{"compound": "amorphous SiO2 with 4.1 OH per nm²", "system": "band of the C-C stretch of CH3 bonded to C (mixed with the C-C stretch of CH2 bonded to C and Si; one mode per cell) at the reacting site after the step O-H* + O-Si(nPr)Cl2* → (O)2Si(nPr)Cl* + HCl (earlier: Si(nPr)Cl3 binds at O-H and loses Cl as HCl), 1.5 nm² cell", "method": "GGA-PBEsol", "remark": "not checked against measurements; one small patch, and a learned potential made the glass; the product may have lower forms", "infrared intensity (per cell, field normal to the surface) [km/mol]": 0.6}